DFT results

amorphous MoO3 with 4.1 OH/nm² (model of the native oxide on Mo), reaction [C5H4N]H* + Ru(EtCp)2 → [C5H4N]Ru(EtCp)* + EtCpH (Ru(EtCp)2 = bis(ethylcyclopentadienyl)ruthenium) at a full inhibitor layer of pyridine (bound by pyridine → C5H4N* + H*; 2.0 per nm²), A = 1.46 nm² per cell / r2SCAN+rVV10 (remark: not checked against measurements; a structure isn't fully relaxed; one patch of a glass that a learned potential made) / reaction energy (from the separated reactants to the adsorbed products) 0.42 eV
bare TiN(100), reaction Mo(CO)6 → Mo(CO)5* + CO* at a full inhibitor layer of 1,3-dimethylimidazol-2-ylidene (bound by IMe → C5H7N2* + ½ H2; 3.4 per nm²), 1.78 nm² cell, gas at 10 Pa / transition-state theory on optB88-vdW//r2SCAN+rVV10 (remark: not checked against measurements; a product has no bond to the surface, and might desorb; an unconfirmed saddle; its electronic state is in doubt; the adsorbed precursor is ionized, so this holds only at about one per cell; the product can fall back, so it assumes a further step that takes 1 s; with estimated vibrations) / log10 of the net rate per site in s⁻¹, ignoring competing reactions (150 °C) -5.4 / log10 of the net rate per site in s⁻¹, ignoring competing reactions (250 °C) -7.4 / log10 of the net rate per site in s⁻¹, ignoring competing reactions (350 °C) -8.7
bare TaN(100), cubic phase, distorted, reaction [C4H9O3P]H* + MoCl5 → [C4H9O3P]MoCl4* + HCl at a full inhibitor layer of butylphosphonic acid (bound by BuPO3H2 → PC4H10O3* + ½ H2; 5.2 per nm²), less one molecule per cell,, A = 1.54 nm², P = 10 Pa / transition-state theory on rev-vdW-DF2//r2SCAN+rVV10 (remark: not checked against measurements; a structure isn't fully relaxed; an upper limit; each molecule is taken to wait as the bound ion; from a constrained structure, not a true saddle; its electronic state is in doubt; the adsorbed precursor is ionized, so this holds only at about one per cell; the final products' energy is unknown; the ideal slab's distortion is peculiar to this cell; the reference layer relaxed to a lower form; the true top may be higher; with estimated vibrations) / log10 of the net rate per site in s⁻¹, ignoring competing reactions (250 °C) -15.0 / log10 of the net rate per site in s⁻¹, ignoring competing reactions (400 °C) -9.4 / log10 of the net rate per site in s⁻¹, ignoring competing reactions (550 °C) -7.7
amorphous HfO2 slab terminated by 6.7 F per nm², MoO2Cl2 adsorbed on a full inhibitor layer of (dimethylamino)trimethylsilane (bound by SiMe3(NMe2) + F* → C2H6N* + SiC3H9F; 2.5 per nm²), less one molecule per cell,, A = 1.19 nm² per cell / transition-state theory on HSE06-D3(BJ)//r2SCAN+rVV10 (remark: not checked against measurements; one patch of a glass that a learned potential made; the slab has a lower form; with estimated vibrations) / Arrhenius activation energy of molecular desorption (400 °C) 1.41 eV / log10 of the rate constant of molecular desorption in s⁻¹ (250 °C) 4.5 / log10 of the rate constant of molecular desorption in s⁻¹ (400 °C) 7.5 / log10 of the rate constant of molecular desorption in s⁻¹ (550 °C) 9.4
amorphous Ta2O5 with 4.7 OH per nm², carrying the product of O-H* + Ru(acac)3 → O-Ru(acac)2* + Hacac, reaction Ru(acac)2* + H2 → RuH(acac)* + Hacac, A = 1.27 nm², P = 10 Pa / transition-state theory on r2SCAN+rVV10 (remark: not checked against measurements; a higher saddle may lie on the way; a structure isn't fully relaxed; an unconfirmed saddle; from a constrained structure, not a true saddle; one patch of a glass that a learned potential made; the slab has a lower form) / log10 of the reaction probability per collision (250 °C) -9.9
amorphous Al2O3 with 7.2 OH per nm², carrying the product of O-H* + MoOF4 → O-MoOF3* + HF, reaction MoOF3* + H2 → MoHOF2* + HF, A = 1.11 nm² per cell / r2SCAN+rVV10 (remark: not checked against measurements; a lower path may exist; one patch of a glass that a learned potential made; the slab has a lower form) / activation barrier (from the adsorbed state) 1.36 eV / transition-state energy (relative to the separated reactants) 1.25 eV
clean ruthenium (0001) surface, inhibitor layer of (tert-butyl)(dimethylamino)dimethylsilane (bound by SiMe2(tBu)(NMe2) → SiC8H20N* + ½ H2), A = 1.57 nm² per cell / RPBE//r2SCAN+rVV10 (remark: r2SCAN+rVV10 missed its lab check on layers' densities and losses) / reaction energy per added molecule (from 0 to 0.6 per nm²) 0.83 eV
W(110), with half a layer of O in threefold hollows (2×1), reaction Ru(EtCp)2 → C14H17Ru* + H* (by C-H scission, on the surface's metal atoms; Ru(EtCp)2 = bis(ethylcyclopentadienyl)ruthenium) at a full inhibitor layer of aniline (bound by aniline → C6H6N* + ½ H2; 3.5 per nm²), 1.70 nm² cell, gas at 10 Pa / transition-state theory on rev-vdW-DF2//r2SCAN+rVV10 (remark: not checked against measurements; an unconfirmed saddle; assumes that the H is carried off; the inhibitors move aside, over an unknown barrier; with estimated vibrations) / log10 of the net rate per site in s⁻¹, ignoring competing reactions (150 °C) -25.7 / log10 of the net rate per site in s⁻¹, ignoring competing reactions (250 °C) -20.9 / log10 of the net rate per site in s⁻¹, ignoring competing reactions (350 °C) -17.7
a-Si3N4 with an areal density of 4.3 per nm² for NH2 and 4.3 per nm² for NH, reaction CCTBA → Co2(CO)5(C6H10)* + CO (CCTBA = dicobalt hexacarbonyl tert-butylacetylene), A = 1.16 nm² per cell / r2SCAN+rVV10 (remark: one patch of a glass that a learned potential made; the reference surface relaxed to a lower form; the slab has a lower form) / Co-N distance at the transition state (a bond that the reaction forms) 3.04 Å / Co-C distance at the transition state (a bond that the reaction breaks) 2.81 Å / lower bound on the transition state's imaginary frequency 101 cm-1 / zero-point correction to the transition-state energy (relative to the separated reactants) -0.06 eV
methylated amorphous SiO2 (a model of SiOCH), with 2.8 Si-CH3 and 1.4 OH per nm², reaction Si(NCO)4 → SiC4N4O4(CH3)* (in which the surface's Si-C bond parts, with what it took from the surface in brackets), 1.45 nm² cell, gas at 10 Pa / transition-state theory on r2SCAN+rVV10 (remark: this method missed its lab check on sticking probabilities; one patch of a glass that a learned potential made; the slab may have a lower form; with estimated vibrations) / log10 of the prefactor of the reaction from the adsorbed state in s⁻¹ (250 °C) 12.8 / log10 of the rate constant of the reaction from the adsorbed state in s⁻¹ (250 °C) -13.4
AlN(0001), with NH2 on three in four of the top Al atoms and NH3 on the rest, carrying the product of Mo(cht)(CO)3 → Mo(cht)(CO)2* + CO, reaction Mo(cht)(CO)2* + H2 → MoH(CO)2(cht·H)* (and then MoC9H10O2 leaves to the gas), A = 1.00 nm², P = 10 Pa / transition-state theory on rev-vdW-DF2//r2SCAN+rVV10 (remark: not checked against measurements; the polar slab has an unscreened field) / log10 of the rate constant of the reaction from the adsorbed state in s⁻¹ (250 °C) -3.9
bare Rh(111), reaction MoCl5 → MoCl4* + Cl* at a full inhibitor layer of butanethiol (bound by BuSH → C4H9S* + ½ H2; 7.0 per nm²), less one molecule per cell,, 0.99 nm² cell / r2SCAN+rVV10 (remark: an inhibitor lifts off the surface, over an unknown barrier; includes a rearrangement of the surface; r2SCAN+rVV10's magnetism here may be an artefact; the inhibitors move aside, over an unknown barrier; the reference layer relaxed to a lower form) / Bader charge of the reacting Mo atom at the transition state 1.59 e / Bader charge of the reacting Cl atom at the transition state -0.41 e
Cu2O(100) with 5.6 bridging OH per nm² (a model of copper's native oxide), carrying the product of Mo(C6H6)2 → C12H11Mo* + H* (by C-H scission), H2 adsorbed, A = 1.43 nm², P = 10 Pa / transition-state theory on optB88-vdW//r2SCAN+rVV10 (remark: not checked against measurements; the precursor's own reaction is doubtful) / log10 of the equilibrium fractional coverage by the intact molecule, ignoring reactions (250 °C) -7.6
clean cobalt (0001) surface, reaction C4H10O3P* + H2O → BuPO3H2 + OH* at a full inhibitor layer of butylphosphonic acid (bound by BuPO3H2 → PC4H10O3* + ½ H2; 5.4 per nm²), A = 1.47 nm² per cell / optB88-vdW//r2SCAN+rVV10 (remark: r2SCAN+rVV10 missed its lab check on layers' densities and losses; a lower path may exist; a structure isn't fully relaxed) / activation barrier (from the adsorbed state) 0.93 eV / transition-state energy (relative to the separated reactants) 0.93 eV
clean copper (111) surface, tetrakis(dimethylamido)hafnium adsorbed on a full inhibitor layer of 1,3-diisopropylimidazol-2-ylidene (bound by IiPr → IiPr*; 1.3 per nm²), less one molecule per cell,, A = 1.48 nm² per cell / transition-state theory on optB88-vdW//r2SCAN+rVV10 (remark: not checked against measurements; with estimated vibrations) / Arrhenius activation energy of molecular desorption (250 °C) 1.24 eV / log10 of the rate constant of molecular desorption in s⁻¹ (150 °C) 7.5 / log10 of the rate constant of molecular desorption in s⁻¹ (250 °C) 10.4 / log10 of the rate constant of molecular desorption in s⁻¹ (350 °C) 12.3
disordered RuO2/Ru(0001) with 3.8 OH nm⁻², a stand-in for ruthenium's native oxide, reaction O-H* + MoO2Br2 → O-MoO2Br* + HBr, A = 1.57 nm², P = 10 Pa / transition-state theory on r2SCAN+rVV10 (remark: not checked against measurements; one patch of a glass that a learned potential made; the product isn't quite the equation's) / Arrhenius activation energy of desorption of the gaseous product (250 °C) 0.54 eV / log10 of the prefactor of desorption of the gaseous product in s⁻¹ (250 °C) 14.7 / log10 of the rate constant of desorption of the gaseous product in s⁻¹ (250 °C) 9.5
native oxide of Co metal (wurtzite CoO(0001) model, 5.7 bridging OH groups per nm²), H2O adsorbed on a full inhibitor layer of (dimethylamino)trimethylsilane (bound by SiMe3(NMe2) + H* → SiC3H9* + C2H7N; 2.8 per nm²), A = 1.40 nm², P = 10 Pa / transition-state theory on optB88-vdW//r2SCAN+rVV10 (remark: r2SCAN+rVV10 missed its lab check on layers' densities and losses; includes a rearrangement of the surface; this method nearly closes the oxide's gap) / log10 of the equilibrium fractional coverage by the intact molecule, ignoring reactions (250 °C) -8.4
amorphous TiO2 with 4.1 OH per nm², carrying the product of O-H* + Ru(EtCp)(NC4H4) → O-Ru(EtCp)* + pyrrole, H2 adsorbed, 1.46 nm² cell, gas at 10 Pa / transition-state theory on optB88-vdW//r2SCAN+rVV10 (remark: not checked against measurements; one patch of a glass that a learned potential made) / log10 of the equilibrium fractional coverage by the intact molecule, ignoring reactions (250 °C) -9.3
clean platinum (111) surface, reaction MoO2(acac)2 → MoO2(acac)* + acac* (MoO2(acac)2 = bis(acetylacetonato)dioxomolybdenum), A = 1.67 nm² per cell / r2SCAN+rVV10 (remark: a structure isn't fully relaxed; the saddle covers only part of the step) / Bader charge of the reacting Pt atom at the transition state 0.18 e / Bader charge of the reacting Mo atom at the transition state 2.38 e
clean CoSi2(111) terminated by a Si-Co-Si trilayer, reaction [C6H6N]* + MoCl5 → Cl* + [C6H6N]MoCl4 at a full inhibitor layer of aniline (bound by aniline → C6H6N* + H*; 3.6 per nm²), A = 1.10 nm², P = 10 Pa / transition-state theory on rev-vdW-DF2//r2SCAN+rVV10 (remark: not checked against measurements; an unconfirmed saddle; the adsorbed precursor is ionized, so this holds only at about one per cell; with estimated vibrations) / log10 of the net rate per site in s⁻¹, ignoring competing reactions (250 °C) -10.8 / log10 of the net rate per site in s⁻¹, ignoring competing reactions (400 °C) -8.8 / log10 of the net rate per site in s⁻¹, ignoring competing reactions (550 °C) -7.5
hydroxylated h-La2O3(0001) with 10.0 OH nm⁻², reaction Ru(tmm)(CO)3 → RuC7H6O3* (in which the surface's O-H bond parts; Ru(tmm)(CO)3 = tricarbonyl(trimethylenemethane)ruthenium), A = 1.20 nm², P = 10 Pa / transition-state theory on optB88-vdW//r2SCAN+rVV10 (remark: r2SCAN+rVV10 missed its lab check on sticking probabilities; the slab has a lower form; the surface has many forms, and lower ones may exist) / log10 of the reverse rate constant in s⁻¹ (250 °C) 4.5
Si(110) at 1 ML H coverage (one H on every top-layer Si), reaction Si-H* + Hf(NEtMe)4 → Si-Hf(NEtMe)3* + HNEtMe (Hf(NEtMe)4 = tetrakis(ethylmethylamido)hafnium), A = 1.25 nm², P = 10 Pa / transition-state theory on ωB97M-V//r2SCAN+rVV10 (remark: r2SCAN+rVV10 missed its lab check on sticking probabilities; a higher saddle may lie on the way; crowded by its periodic images) / Arrhenius activation energy of the reaction from the adsorbed state (250 °C) 0.95 eV / log10 of the rate constant of the reaction from the adsorbed state in s⁻¹ (250 °C) 3.2